amorphous Ga-Zn-O with Ga:Zn = 1:5, O atom (of a hydroxyl; neighbours Zn at 2.01 Å (which has 4 O), Zn at 2.05 Å (4 O), Zn at 2.16 Å (4 O); H at 1.002 Å; 1.0 Å from the defect) at interstitial H (charge +1; as a hydroxyl; nearest metals Zn at 2.3 Å, Zn at 2.3 Å, Zn at 2.4 Å, Zn at 2.6 Å and Zn at 2.9 Å), broadening of 1 eV, energy axis shifted so the ZnO peak matches experiment by r²SCAN with a full core hole (remark: not checked against measurements; a learned potential made the glass) -> O K-edge XANES peak height (absolute cross section, peak 1 of 3) 1.08 Mb, maximum cross-section σ_max of O K-edge absorption peak 2 of 3 1.47 Mb, O K-edge NEXAFS cross section at the 3rd of 3 maxima 0.36 Mb
4H-SiC(0001), with one OH on each top Si atom, band of the bend of OH bonded to Si (mixed with the Si-O stretch of OH bonded to Si; the 4th highest in wavenumber of 4 such; one mode per cell) at the reacting site after the step O-H* + Hf(NMe2)4 → O-Hf(NMe2)3* + HNMe2, 1.0 nm² cell by r²SCAN+rVV10 (remark: an idealized termination; the product may have lower forms) -> share of the assigned vibration in the band 67 %
amorphous Ga-Zn-O with Ga:Zn = 1:1, O atom (bonded to 1 Ga and 2 Zn; 3.52 Å from the defect) at interstitial H (charge +1; as a hydroxyl; nearest metals Ga at 2.4 Å, Zn at 2.7 Å, Ga at 2.8 Å, Zn at 2.8 Å and Ga at 3.4 Å) by HSE06 on r²SCAN geometries (remark: such values missed their lab check; a learned potential made the glass; the sign means little, as η is near 1) -> ¹⁷O quadrupolar coupling constant C_Q 3.94 MHz
amorphous In-Zn-O with In:Zn = 1:2, O atom (neighbours Zn at 1.98 Å (which has 4 O), Zn at 1.99 Å (4 O), Zn at 2.00 Å (4 O), In at 2.08 Å (5 O); 2.38 Å from the defect) at an O vacancy (charge +2; the missing O was bonded to 2 In and 2 Zn; nearest metals In at 2.4 Å, Zn at 2.5 Å, Zn at 2.7 Å, In at 2.8 Å and Zn at 2.9 Å), broadening of 1 eV, energy axis shifted so the ZnO peak matches experiment by LAK with a full core hole on r²SCAN geometries (remark: not checked against measurements; a learned potential made the glass; includes a lasting rearrangement of the glass) -> O K-edge XANES peak height (absolute cross section, peak 1 of 5) 0.80 Mb, maximum cross-section σ_max of O K-edge absorption peak 2 of 5 0.78 Mb, O K-edge NEXAFS cross section at the 3rd of 5 maxima 0.74 Mb, O K-edge absorption cross section at the 4th of 5 peaks 0.42 Mb, O K-edge absorption cross section at the 5th of 5 peaks 0.51 Mb
amorphous 2:3:1 indium-gallium-zinc oxide, In atom (bonded to 5 O; 2.88 Å from the defect) at interstitial H (charge +1; as a hydroxyl; nearest metals Ga at 2.6 Å, Zn at 2.6 Å, In at 2.7 Å, In at 2.7 Å and In at 2.7 Å) by LAK on r²SCAN geometries (remark: such values missed their lab check, which had only other elements; a learned potential made the glass; the structure isn't a minimum in HSE06; includes a lasting rearrangement of the glass) -> ¹¹⁵In NQCC (C_Q) 183 MHz
cubic Ni3Si (space group Pm-3m), zirconium diffusion by exchange with a vacancy, on the Ni sublattice, in a pair with one Ni vacancy by r2SCAN (remark: not checked against measurements) -> solute–vacancy binding energy (positive = attractive) 0.75 eV
reaction AlH3(N(CH3)3)* → AlH2(N(CH3)3)* + H* on Al-terminated RuAl(100) precovered with 13.0 F per nm², in-plane cell area 1.07 nm² by harmonic transition-state theory on RPBE//rev-vdW-DF2 (remark: the layer rearranges into a higher form than its reference, and a lower one may exist; an adsorbed state may be short-lived; the surface itself rearranges; no saddle, as the path falls straight to the products; may be too fast, as any rise to the separated fragments isn't counted) -> lg(k_fwd/s⁻¹) at 200 °C 13.0, lg(k_fwd/s⁻¹) at 300 °C 13.1, lg(k_fwd/s⁻¹) at 400 °C 13.1
adsorbed Mn3 cluster on an α-cristobalite SiO2(101) slab with areal densities of 2.4 nm⁻² for OSi(CH3)3 and 2.4 nm⁻² for OH, unreacted adsorbed state by PBEsol (remark: the same calculation in r2SCAN+rVV10 missed its lab check; may include a change of the surface itself; an atom lies within the surface; rests on an intact structure that is metastable against reacting with the surface; its magnetic state differs between methods; the flat form isn't level) -> E(heaped or upright) − E(flat-lying) -0.84 eV
near-interface Si-O bond (regular, non-defective) in SiO2 on polar-face 4H-SiC, structural model 3, 0.2 Å into the amorphous SiO2 from interface 1, the Si face, (0001), of 4H-SiC against SiO2, total charge 0, reaction: Si-O + H2 → Si-H + H-O by r2SCAN (remark: one path at one site in one model; not checked against measurements) -> forward barrier height 2.07 eV, reverse barrier 1.86 eV, energy of the final state relative to the initial state 0.21 eV
NiCl2 adsorbed on Al-terminated NiAl(100) by rev-vdW-DF2 -> vibrational zero-point energy change accompanying adsorption 0.03 eV, Bader charge on the adsorbate (net) -2.51 e, ΔΦ_ads at an area of 1.0 nm² per adsorbate 0.45 eV, largest harmonic frequency of the adsorbed species 277 cm-1
ZnO with 33.3% cation-site Mn doping in the layered-hexagonal (h-BN-type) phase, layers held planar, fully relaxed Zn32Mn16O48 supercell, one special quasi-random structure by HSE06 on r²SCAN+rVV10 geometries (remark: this method missed its lab check; a structure has almost no gap, so the k-mesh may be too coarse) -> calculated energy band gap (counting any defect levels) 0.78 eV
amorphous In-Zn-O with In:Zn = 1:3, O atom (bonded to 4 Zn; 2.88 Å from the defect) at interstitial H (charge +1; as a hydroxyl; nearest metals Zn at 2.4 Å, Zn at 2.4 Å, Zn at 2.6 Å, In at 2.6 Å and In at 2.9 Å) by r2SCAN (remark: not checked against measurements; a learned potential made the glass; without the cell's charged background, about 0.2 eV higher per unit of positive charge; with the core hole its sign may differ) -> initial-state oxygen 1s core-electron binding energy minus its mean value in the film without defects -0.03 eV, initial-state contribution to the O 1s binding energy shift, referenced to the same atom with no defect present 0.14 eV
reactant complex for gas-phase oxidative addition of HBr to Pt(CH3)2(CO) to give PtH(CH3)2Br(CO), singlet state by ωB97M-V//ωB97X-D3(BJ) (remark: not checked against measurements) -> ΔH(298 K) relative to separated reactants -48.7 kJ mol⁻¹
amorphous In-Zn-O with In:Zn = 1:1, In atom (bonded to 6 O; 3.60 Å from the defect) at an O vacancy (charge +2; the missing O was bonded to 2 In and 2 Zn; nearest metals In at 2.2 Å, Zn at 2.3 Å, Zn at 2.5 Å, In at 2.7 Å and Zn at 2.9 Å) by HSE06 on r²SCAN geometries (remark: such values missed their lab check, which had only other elements; a learned potential made the glass; includes a lasting rearrangement of the glass) -> ¹¹⁵In NQCC (C_Q) -198 MHz
H3O⁺-promoted hydrolysis of the Si–N bond of the Si3N4 model cluster Si(NH2)3-NH2 in water, etchant 1 mol dm⁻³, 1 additional explicit solvent water, associative mechanism by PBE0-D3(BJ)/SMD//B3LYP-D4 (remark: this method missed its lab check; the change with temperature is unreliable; with so few waters the barrier may be far off; ωB97M-V's Si-N barriers are far below those from measured etch rates) -> lg(k/s⁻¹) per bond from Eyring theory at 80 °C and c(etchant) = 1 mol/L 7.8, lg(k/s⁻¹) per bond from Eyring theory at 160 °C and c(etchant) = 1 mol/L 9.0
clean Si(001)-2×1, gain peak (mostly the antisymmetric Ge-H stretch of GeH2 bonded to Ge) in the infrared difference spectrum (after less before, reacting groups only, field normal to the surface, 20 cm-1 line width) of the step Ge2H6(g) → Ge2H5* + H* (at the two atoms of one dimer (bare Ge and bare Ge)), 2.4 nm² cell by r²SCAN+rVV10 (remark: not checked against measurements; the product may have lower forms) -> IR intensity gain per cell, expressed as a single line of equal peak height 62 km/mol